Within r2SCAN+U+rVV10, monoclinic TlPbMnCl₅ (C2/c, No. 15) is found to have a mean spins with what they induce (Mn) of 5 μB.
Within r2SCAN+U, KFeGaF6 (C2/c) is found to have a mean spins with what they induce (Fe) of 4 μB.
BaEuPBr (R3m) was studied in r2SCAN+U, where its mean spins with what they induce (Eu) equals 6.97 μB.
Within DFT-r2SCAN, tetragonal ZrTi₂Al₂ (P4/mbm, No. 127) (remark: With all its spins parallel, the crystal lies 37 meV per spin above this order in r2SCAN, which is far less than in the model. So its spins don't follow the model, and none of these values can be relied on) is found to have a mean spins with what they induce (Ti) of 1.59 μB.
Within r2SCAN+U, Sr4Ti3VO12 (I4/mmm) is found to have a mean spins with what they induce (V) of 1 μB.
Within r2SCAN+U, tetragonal CsRbEu₂Bi₂ (P4mm, No. 99) is found to have a mean spins with what they induce (Eu) of 6.94 μB.
Within r2SCAN+U, cubic V₂Si₂O₇ (Fd-3m, No. 227) is found to have a mean spins with what they induce (V) of 2 μB.
K2PaIrO6 (Fm-3m) was studied in DFT-r2SCAN (remark: With all its spins parallel, the crystal lies 8.6 meV per spin above this order in r2SCAN, which is far more than in the model. So its spins don't follow the model, and none of these values can be relied on), where its mean spins with what they induce (Ir) equals 1.76 μB.